Relaxed structures from a DFT study of interstitial Ni at the Ga core of the 90° Shockley partial in GaAs (F-43m)

They can include metastable forms and reference structures, such as a clean host or a free molecule. Learned potentials proposed many of the starting structures, and made any amorphous part.

The defect in the dipole's cell (As288Ga288Ni, charge +1, net moment 1 μB), relaxed in r2SCAN:
577
Lattice="19.6274 -19.6999 0.0151 21.968 19.6999 -0.0305 0 0 16.0337" pbc="T T T"
As 15.68 -13.532 0.009
Ga 18.001 -12.71 0.01
Ga 24.908 -12.692 0.005
As 10.981 -10.245 0.022
As 17.971 -10.25 0.008
As 24.881 -10.247 0.004
Ga 20.291 -9.434 0.006
As 20.328 -6.976 0.007
As 27.202 -6.995 0.003
Ga 22.646 -6.155 0.004
Ga 29.504 -6.204 0.021
Ga 8.589 -6.117 0.008
Ga 15.712 -6.142 0.002
As 8.488 -3.663 0.006
As 22.768 -3.694 0.003
As 29.56 -3.746 0.014
Ga 18.204 -2.867 0.002
Ga 25.087 -2.865 -0.005
As 3.405 -0.421 0.041
As 18.531 -0.422 0.015
Ga 1.074 0.417 0.002
Ga 7.881 0.406 0.016
Ga 20.856 0.423 -0.007
As 35.442 2.828 0.002
As 21.146 2.871 -0.001
Ga 23.477 3.709 -0.004
Ga 37.754 3.711 -0.015
Ga 16.655 3.757 -0.001
As 30.602 6.109 0.03
As 16.715 6.189 0.006
As 23.584 6.163 -0.002
Ga 19.009 6.993 -0.001
Ga 25.913 6.977 0.001
Ga 32.938 6.963 0
As 12.134 9.411 -0.013
As 19.023 9.438 0.003
As 25.946 9.438 -0.003
Ga 14.43 10.205 0.026
Ga 21.32 10.264 -0.007
Ga 28.271 10.261 0.007
As 21.275 12.718 -0.011
As 28.242 12.725 -0.01
Ga 16.685 13.464 -0.01
Ga 23.577 13.54 -0.016
Ga 18.841 16.799 -0.023
Ga 30.586 3.622 0.085
As 14.402 12.643 0.069
Ga 31.869 -3.018 0.216
Ga 13.918 0.623 0.243
As 32.426 -0.627 0.724
Ga 11.656 0.629 1.214
As 34.719 -0.617 1.741
As 12.277 -3.592 1.806
Ga 12.193 -6.072 1.938
As 28.79 -0.476 1.949
Ga 24.331 0.428 1.935
As 10.985 2.928 1.869
Ga 8.704 7 1.946
As 16.979 -16.816 2.009
Ga 19.282 -15.984 2.011
As 19.169 -13.533 2.01
As 26.051 -13.532 1.995
Ga 14.473 -12.745 2.015
Ga 21.473 -12.713 2.007
As 14.47 -10.264 2.008
As 21.44 -10.259 2.007
As 28.307 -10.269 1.992
Ga 30.615 -9.514 2.002
Ga 9.815 -9.383 2.032
Ga 16.804 -9.435 2.014
Ga 23.743 -9.438 2.008
As 30.604 -7.086 2.01
As 16.847 -6.966 2.02
As 23.772 -6.985 2.007
As 9.833 -6.88 2.011
Ga 19.184 -6.153 2.013
Ga 26.075 -6.178 2.003
As 4.98 -3.681 2.01
As 19.313 -3.693 2.019
As 26.167 -3.72 2
Ga 35.101 -3.037 2.007
Ga 21.65 -2.859 2.004
Ga 28.47 -2.934 2.014
Ga 7.282 -2.8 2.021
Ga 14.707 -2.814 1.976
As 21.976 -0.41 1.989
Ga 4.567 0.434 2.023
Ga 17.491 0.419 2.044
Ga 39.265 0.431 1.969
As 4.23 2.881 1.993
As 17.72 2.873 2.008
As 24.64 2.875 1.989
Ga 34.153 3.576 2.007
Ga 6.501 3.722 1.957
Ga 20.027 3.7 2.007
Ga 27.012 3.673 1.998
Ga 13.222 3.828 1.956
As 27.091 6.143 2
As 34.101 6.077 1.994
As 13.274 6.242 1.998
As 20.13 6.155 2.005
Ga 29.437 6.949 2.041
Ga 15.58 6.987 2.009
Ga 22.438 6.987 2.003
As 15.581 9.421 2.026
As 22.471 9.444 2.001
As 29.463 9.439 2.013
Ga 17.871 10.241 2.008
Ga 24.784 10.269 2
As 17.829 12.687 2.006
As 24.753 12.727 1.994
Ga 20.113 13.523 1.995
Ga 27.068 13.563 1.995
As 19.995 15.976 1.981
Ga 22.273 16.817 1.975
As 21.951 19.274 1.979
Ga 32.888 -6.306 2.116
As 6.929 -0.355 2.11
As 15.184 -0.392 2.075
As 31.708 2.773 2.137
As 32.851 -3.874 2.24
Ga 31.033 0.398 2.454
As 11.775 -0.368 3.552
Ga 11.397 -2.794 3.905
As 38.068 -0.43 3.911
Ga 27.647 0.406 3.904
Ga 35.686 0.415 3.877
Ga 9.884 3.784 3.893
As 9.851 6.214 3.942
As 20.435 -16.824 4.014
Ga 22.722 -15.986 4.014
As 15.676 -13.543 4.014
As 22.616 -13.54 4.012
Ga 17.999 -12.718 4.013
Ga 24.911 -12.729 4.005
As 10.983 -10.257 4.025
As 17.973 -10.26 4.013
As 24.868 -10.283 4.008
Ga 27.161 -9.484 3.999
Ga 13.31 -9.393 4.005
Ga 20.292 -9.441 4.011
As 27.159 -7.05 4.007
As 20.331 -6.984 4.012
As 13.334 -6.903 3.983
Ga 29.467 -6.337 4.012
Ga 22.644 -6.157 4.008
Ga 15.691 -6.112 4.022
Ga 8.7 -5.981 4.031
As 29.459 -3.922 4.002
As 36.23 -3.77 4.031
As 22.764 -3.701 4.005
As 15.79 -3.644 4.032
As 8.635 -3.4 4.016
Ga 3.766 -2.876 4.013
Ga 25.077 -2.877 4
Ga 18.173 -2.848 4.02
As 3.434 -0.421 4.01
As 25.349 -0.423 3.975
Ga 1.115 0.421 3.993
Ga 20.876 0.424 4.025
As 28.15 2.83 4.025
As 7.616 2.948 3.988
As 14.295 2.907 3.96
As 21.16 2.874 4.006
As 35.413 2.859 3.994
Ga 16.602 3.7 4.008
Ga 23.493 3.707 3.997
Ga 37.752 3.699 3.976
As 16.686 6.149 4.014
As 23.601 6.169 4.001
Ga 32.941 6.947 4.007
Ga 12.139 7.01 4.002
Ga 18.988 6.967 4.008
Ga 25.932 6.996 4.002
As 12.128 9.437 4.011
As 19.012 9.417 4.008
As 25.976 9.469 4
Ga 14.437 10.19 4.039
Ga 21.309 10.252 4.005
Ga 28.309 10.318 4.008
As 21.268 12.707 3.999
As 28.318 12.815 3.997
Ga 16.685 13.479 4.019
Ga 23.568 13.532 3.994
As 23.442 15.987 3.983
Ga 18.843 16.817 3.978
As 18.522 -0.404 4.08
Ga 14.083 0.458 4.081
Ga 30.57 3.614 4.132
As 30.597 6.101 4.072
As 14.419 12.619 4.079
Ga 31.667 -3.046 4.243
Ga 7.992 0.544 4.167
Ni 9.607 -1.192 4.253
As 31.152 -0.64 4.771
Ga 10.494 0.572 5.527
As 28.85 -0.624 5.763
As 34.772 -0.481 5.925
Ga 39.24 0.42 5.925
As 10.938 2.933 5.907
As 16.957 -16.824 6.014
Ga 19.269 -15.995 6.016
As 19.159 -13.54 6.02
As 26.052 -13.524 6.015
Ga 14.509 -12.703 6.018
Ga 21.466 -12.721 6.018
As 21.432 -10.267 6.018
As 28.311 -10.27 6.001
As 14.488 -10.236 6.007
Ga 30.61 -9.488 6.031
Ga 9.818 -9.389 6.026
Ga 16.819 -9.425 6.015
Ga 23.734 -9.449 6.009
As 30.602 -7.058 6.039
As 16.86 -6.965 6.012
As 23.757 -6.999 6.014
As 9.838 -6.887 6.035
Ga 19.194 -6.153 6.015
Ga 26.061 -6.207 6.012
Ga 12.197 -6.076 6.016
As 26.128 -3.76 6.012
As 4.971 -3.697 6.017
As 19.324 -3.697 6.012
As 12.273 -3.589 6.041
Ga 28.425 -3.029 5.986
Ga 21.659 -2.865 6.011
Ga 35.074 -2.945 6.017
Ga 7.265 -2.806 6.031
As 21.99 -0.417 6.019
Ga 4.468 0.435 6.038
Ga 24.308 0.439 5.998
As 4.234 2.888 6.003
As 17.702 2.868 6.017
As 24.624 2.884 6.01
Ga 6.51 3.733 6.014
Ga 13.253 3.717 5.988
Ga 20.022 3.691 6.008
Ga 26.979 3.702 6.002
Ga 34.233 3.692 6.036
As 20.127 6.149 6.011
As 13.254 6.162 5.997
As 27.08 6.164 6.013
As 34.154 6.156 6.01
Ga 8.712 6.992 5.963
Ga 15.557 6.957 6.022
Ga 22.439 6.978 6.005
Ga 29.422 6.977 6.047
As 15.572 9.398 6.04
As 22.471 9.436 6.006
As 29.458 9.458 6.021
Ga 17.867 10.219 6.013
Ga 24.785 10.26 6.004
As 17.836 12.665 6.01
As 24.75 12.718 5.996
Ga 20.113 13.528 6.001
Ga 27.064 13.551 5.997
As 19.997 15.986 5.987
Ga 22.277 16.825 5.987
As 21.965 19.285 5.96
Ga 32.897 -6.294 6.093
Ga 14.674 -2.786 6.068
As 6.768 -0.379 6.092
Ga 17.33 0.425 6.077
As 32.863 -3.86 6.173
As 14.924 -0.33 6.218
As 31.907 2.826 6.151
Ga 32.547 0.443 6.459
As 10.196 -0.409 7.771
Ga 10.819 -2.803 7.928
As 25.508 -0.422 7.939
Ga 27.9 0.418 7.897
Ga 35.924 0.392 7.881
As 20.431 -16.823 8.021
Ga 22.721 -15.991 8.023
As 15.68 -13.531 8.026
As 22.623 -13.537 8.02
Ga 18.001 -12.709 8.026
Ga 24.909 -12.691 8.009
As 10.981 -10.246 8.036
As 17.971 -10.25 8.025
As 24.882 -10.246 8.012
Ga 13.319 -9.423 8.018
Ga 20.291 -9.434 8.022
Ga 27.184 -9.444 8.004
As 13.367 -6.952 8.001
As 20.328 -6.976 8.024
As 27.202 -6.996 8.016
Ga 22.645 -6.155 8.02
Ga 29.504 -6.204 8.036
Ga 8.591 -6.117 8.039
Ga 15.714 -6.143 8.021
As 36.222 -3.795 8.004
As 8.497 -3.661 8.026
As 15.851 -3.686 8.024
As 22.768 -3.694 8.019
As 29.56 -3.746 8.029
Ga 3.793 -2.863 8.033
Ga 18.207 -2.868 8.024
Ga 25.086 -2.864 8.011
As 18.538 -0.423 8.021
As 38.218 -0.437 7.961
Ga 1.101 0.419 8.026
Ga 20.86 0.424 8.002
As 35.443 2.828 8.018
As 7.631 2.888 8.011
As 21.148 2.872 8.016
As 28.187 2.858 7.983
As 14.369 2.998 8.022
Ga 23.478 3.71 8.012
Ga 37.755 3.712 8.002
Ga 9.874 3.771 7.952
Ga 16.652 3.755 8.023
As 30.602 6.109 8.046
As 9.846 6.202 7.964
As 16.714 6.188 8.026
As 23.585 6.164 8.015
Ga 12.142 6.984 8.001
Ga 19.009 6.993 8.016
Ga 25.914 6.978 8.019
Ga 32.938 6.962 8.014
As 12.134 9.411 8.006
As 19.024 9.438 8.02
As 25.948 9.439 8.014
Ga 14.43 10.205 8.045
Ga 21.321 10.266 8.01
Ga 28.272 10.263 8.027
As 21.279 12.72 8.006
As 28.244 12.728 8.009
Ga 16.685 13.463 8.008
Ga 23.581 13.545 8.003
As 23.461 16 7.994
Ga 18.842 16.799 7.994
As 3.449 -0.41 8.076
Ga 7.894 0.421 8.088
Ga 30.586 3.622 8.101
As 14.402 12.643 8.086
Ga 31.868 -3.018 8.232
Ga 13.89 0.621 8.315
As 32.424 -0.627 8.74
Ga 11.668 0.617 9.397
As 34.717 -0.616 9.756
As 12.25 -3.578 9.875
Ga 24.331 0.426 9.95
As 10.98 2.938 9.931
As 16.98 -16.815 10.024
Ga 19.285 -15.983 10.027
As 19.171 -13.532 10.026
As 26.045 -13.503 10.005
Ga 14.472 -12.746 10.032
Ga 21.476 -12.713 10.024
As 14.47 -10.265 10.028
As 21.441 -10.26 10.023
As 28.307 -10.261 10.005
Ga 30.615 -9.509 10.02
Ga 9.817 -9.389 10.046
Ga 16.805 -9.435 10.032
Ga 23.744 -9.439 10.02
As 30.604 -7.082 10.026
As 16.847 -6.967 10.039
As 23.772 -6.986 10.021
As 9.829 -6.897 10.034
Ga 19.184 -6.153 10.031
Ga 26.075 -6.177 10.018
Ga 12.182 -6.06 9.965
As 5.018 -3.668 10.038
As 19.315 -3.693 10.039
As 26.167 -3.72 10.015
Ga 35.1 -3.036 10.023
Ga 21.652 -2.86 10.022
Ga 28.469 -2.933 10.03
Ga 14.695 -2.811 10.001
As 28.788 -0.475 9.966
As 21.977 -0.411 10.002
Ga 39.266 0.432 9.981
As 4.234 2.875 10.012
As 17.724 2.87 10.026
As 24.641 2.873 10.005
Ga 34.153 3.577 10.023
Ga 20.027 3.701 10.023
Ga 27.012 3.671 10.015
Ga 6.483 3.761 9.986
Ga 13.222 3.829 9.996
As 27.09 6.141 10.017
As 34.1 6.078 10.01
As 13.276 6.244 10.024
As 20.132 6.155 10.021
Ga 8.704 7.01 9.964
Ga 15.581 6.988 10.031
Ga 22.439 6.989 10.02
As 15.583 9.422 10.044
As 22.473 9.446 10.017
As 29.463 9.434 10.03
Ga 17.872 10.242 10.025
Ga 24.787 10.272 10.017
As 17.83 12.688 10.023
As 24.758 12.733 10.01
Ga 20.114 13.524 10.011
Ga 27.075 13.57 10.017
As 19.996 15.977 9.999
Ga 22.274 16.817 9.995
As 21.953 19.275 9.99
Ga 32.889 -6.303 10.132
Ga 7.34 -2.794 10.076
As 15.224 -0.402 10.088
Ga 4.632 0.427 10.074
Ga 17.513 0.414 10.054
Ga 29.437 6.946 10.057
As 7.013 -0.341 10.213
As 31.707 2.773 10.154
As 32.85 -3.872 10.256
Ga 31.031 0.398 10.47
As 11.781 -0.373 11.69
Ga 11.191 -2.76 11.933
As 38.065 -0.429 11.922
Ga 27.645 0.405 11.921
Ga 35.684 0.417 11.892
As 20.435 -16.822 12.031
Ga 22.724 -15.991 12.034
As 15.677 -13.544 12.03
As 22.617 -13.542 12.028
Ga 18 -12.718 12.029
Ga 24.906 -12.719 12.024
As 10.982 -10.261 12.042
As 17.974 -10.26 12.03
As 24.866 -10.275 12.025
Ga 27.16 -9.479 12.014
Ga 13.306 -9.391 12.023
Ga 20.293 -9.441 12.028
As 20.332 -6.984 12.029
As 27.159 -7.047 12.023
As 13.328 -6.902 12.004
Ga 29.467 -6.335 12.029
Ga 22.646 -6.159 12.026
Ga 15.685 -6.113 12.039
Ga 8.671 -6.002 12.042
As 29.458 -3.92 12.018
As 36.229 -3.769 12.047
As 22.767 -3.702 12.023
As 8.697 -3.493 12.042
Ga 3.774 -2.877 12.029
Ga 25.079 -2.878 12.017
Ga 18.169 -2.849 12.038
As 3.428 -0.422 12.021
As 25.346 -0.424 11.993
Ga 1.113 0.423 12.003
Ga 20.883 0.421 12.041
As 28.149 2.829 12.042
As 14.295 2.871 11.978
As 21.161 2.872 12.022
As 35.413 2.86 12.011
As 7.575 3.001 12.004
Ga 16.59 3.687 12.023
Ga 23.492 3.705 12.014
Ga 37.752 3.699 11.992
Ga 9.855 3.812 11.95
As 16.686 6.14 12.031
As 9.848 6.239 11.961
As 23.599 6.166 12.017
Ga 32.94 6.945 12.024
Ga 12.139 7.021 12.023
Ga 18.985 6.963 12.024
Ga 25.928 6.989 12.018
As 12.13 9.446 12.028
As 19.012 9.414 12.024
As 25.97 9.459 12.016
Ga 21.309 10.251 12.021
Ga 28.3 10.302 12.025
As 21.268 12.706 12.015
As 28.304 12.787 12.014
Ga 16.686 13.481 12.035
Ga 23.568 13.532 12.011
As 23.447 15.987 11.999
Ga 18.841 16.819 11.993
As 15.784 -3.647 12.051
As 18.536 -0.407 12.094
Ga 14.077 0.399 12.077
Ga 30.569 3.612 12.149
As 30.596 6.099 12.089
Ga 14.439 10.195 12.056
As 14.42 12.623 12.096
Ga 31.666 -3.044 12.26
Ga 8.066 0.612 12.285
As 31.152 -0.639 12.788
Ga 10.3 0.602 13.335
As 28.85 -0.624 13.78
As 34.773 -0.479 13.942
Ga 39.233 0.42 13.936
As 10.944 2.92 13.92
As 16.955 -16.824 14.03
Ga 19.267 -15.994 14.033
As 19.16 -13.54 14.037
As 26.043 -13.503 14.04
Ga 14.51 -12.704 14.034
Ga 21.467 -12.721 14.034
As 21.432 -10.267 14.035
As 28.308 -10.258 14.02
As 14.488 -10.238 14.021
Ga 30.609 -9.483 14.048
Ga 9.817 -9.394 14.045
Ga 16.819 -9.425 14.032
Ga 23.736 -9.45 14.031
As 16.86 -6.965 14.028
As 23.758 -7 14.033
As 9.828 -6.902 14.043
Ga 19.193 -6.153 14.032
Ga 26.062 -6.207 14.03
Ga 12.176 -6.058 14.026
As 26.129 -3.761 14.03
As 4.989 -3.7 14.024
As 19.325 -3.697 14.027
As 12.23 -3.57 14.026
Ga 28.426 -3.029 14.005
Ga 21.66 -2.865 14.028
Ga 35.074 -2.943 14.034
Ga 7.293 -2.811 14.018
As 21.987 -0.418 14.041
Ga 24.307 0.438 14.018
As 4.229 2.88 14.024
As 17.706 2.866 14.03
As 24.623 2.883 14.027
Ga 13.235 3.717 13.985
Ga 20.023 3.69 14.023
Ga 26.978 3.7 14.019
Ga 6.491 3.76 14.028
As 20.127 6.148 14.027
As 13.26 6.164 14.009
As 27.078 6.161 14.03
As 34.154 6.156 14.028
Ga 8.706 7.006 13.979
Ga 15.558 6.96 14.035
Ga 22.438 6.977 14.021
As 22.469 9.435 14.023
As 29.456 9.451 14.037
Ga 17.869 10.22 14.028
Ga 24.783 10.257 14.02
As 17.836 12.665 14.027
As 24.747 12.716 14.013
Ga 20.112 13.527 14.017
Ga 27.061 13.546 14.009
As 19.993 15.985 14.001
Ga 22.272 16.824 13.998
As 21.953 19.283 13.965
As 30.602 -7.054 14.056
Ga 32.897 -6.291 14.11
Ga 14.647 -2.787 14.076
As 6.735 -0.401 14.075
Ga 4.455 0.418 14.054
Ga 17.347 0.422 14.091
Ga 34.232 3.693 14.054
Ga 29.421 6.974 14.065
As 15.574 9.401 14.056
As 32.863 -3.857 14.19
As 14.96 -0.339 14.214
As 31.907 2.826 14.168
Ga 32.547 0.443 14.477
As 10.171 -0.392 15.636
Ga 10.797 -2.774 15.918
Ga 27.9 0.419 15.915
Ga 35.925 0.391 15.898
Ga 9.872 3.78 15.928
As 20.426 -16.823 16.039
Ga 22.716 -15.99 16.035
As 22.621 -13.537 16.038
Ga 13.319 -9.423 16.029
Ga 27.183 -9.443 16.026
As 13.365 -6.952 16.002
As 36.222 -3.795 16.02
As 15.847 -3.684 16.027
Ga 3.781 -2.87 16.03
As 25.508 -0.422 15.958
As 38.22 -0.436 15.978
As 7.632 2.88 16.001
As 28.186 2.858 16.001
As 14.373 3.005 16.019
As 9.842 6.209 15.976
Ga 12.14 6.983 16.007
As 23.451 15.994 16.003
